First-principles data

* lone Sn adatom on the Ru(0001)-(1×1)-H surface with H at the fcc sites: r²SCAN+rVV10 distance to the nearest H atom (at the easiest hop's saddle) 1.94 Å, height above the clean surface's outermost atom (at the easiest hop's saddle) 1.40 Å, Bader charge (at the easiest hop's saddle) 0.65 e, magnitude of its Hirshfeld spin moment (at the easiest hop's saddle) 0.00 μB